Crystal  Symmetry  Theory  Volume per atom [A^3/atom]
ZrCa3CAs2  P-6m2  PBEsol  24